Simulation summary

* Hf2Zr3N4 in P-3m1, at 3 GPa: DFT-PBEsol average DOS within approximately ±0.2 eV of the Fermi level 0.468 states/eV per atom
* anti-rutile dititanium nitride: vdW-DF-cx average DOS within approximately ±0.2 eV of the Fermi level 0.482 states/eV per atom
* tetragonal WTi<sub>8</sub> in No. 139: DFT-PBEsol average DOS within approximately ±0.2 eV of the Fermi level 1.949 states/eV per atom
* hR24-tungsten triboride: rVV10 average DOS within approximately ±0.2 eV of the Fermi level 0.098 states/eV per atom
* tetragonal TiTaO<sub>4</sub> in No. 119: TPSS average DOS within approximately ±0.2 eV of the Fermi level 0.637 states/eV per atom, spin polarization around the Fermi energy 88.45 %, largest on-site spin moment 0.658 μ_B
* SnPt2SSe5 in P3m1, +3% biaxial strain in the (0001) plane: r²SCAN+rVV10 average DOS within approximately ±0.2 eV of the Fermi level 0.125 states/eV per atom
* MnRuFeAl in F-43m: DFT-PBEsol (remark: not the ground state) average DOS within approximately ±0.2 eV of the Fermi level 0.323 states/eV per atom, average electron speed at the Fermi level 2.128 10⁵ m/s, spin polarization around the Fermi energy 70.30 %, G<sub>H</sub> 129.1 GPa, polycrystalline Young's modulus (Hill) 324.1 GPa, C<sub>11</sub> 341.7 GPa
* VTe2 in P63mc: r²SCAN+rVV10 average DOS within approximately ±0.2 eV of the Fermi level 0.694 states/eV per atom, spin polarization around the Fermi energy 74.64 %, largest on-site spin moment 1.594 μ_B
* tetragonal Ti<sub>4</sub>CoHg in No. 123: DFT-r2SCAN average DOS within approximately ±0.2 eV of the Fermi level 0.601 states/eV per atom, spin polarization around the Fermi energy 9.62 %, largest on-site spin moment 1.223 μ_B
* orthorhombic In<sub>3</sub>Se in No. 44: HSEsol average DOS within approximately ±0.2 eV of the Fermi level 0.266 states/eV per atom, average electron speed at the Fermi level 9.964 10⁵ m/s
* hexagonal Sc<sub>3</sub>RuIr<sub>2</sub>Al<sub>3</sub> in No. 189, uniaxial ε_[0001] = -3.6%, ε<sub>⊥</sub> = 0: LAK average DOS within approximately ±0.2 eV of the Fermi level 0.725 states/eV per atom
* tetragonal Cu<sub>5</sub>Hg<sub>2</sub>Al in No. 139: r²SCAN+SOC average DOS within approximately ±0.2 eV of the Fermi level 0.244 states/eV per atom
* orthorhombic Sc<sub>2</sub>AuS in No. 63, at the lattice parameters of Sc<sub>2</sub>CuS: DFT-PBEsol average DOS within approximately ±0.2 eV of the Fermi level 0.458 states/eV per atom
* monoclinic PtPd<sub>3</sub>P in No. 12, biaxially strained by -1% in the (001) plane: DFT-HSE06 average DOS within approximately ±0.2 eV of the Fermi level 0.271 states/eV per atom
* FeB-type manganese monoboride in No. 62: r²SCAN-L average DOS within approximately ±0.2 eV of the Fermi level 0.367 states/eV per atom, spin polarization around the Fermi energy 24.46 %, largest on-site spin moment 2.119 μ_B
* Nb4RuAlC2 in P-6m2: DFT (LDA) average DOS within approximately ±0.2 eV of the Fermi level 0.490 states/eV per atom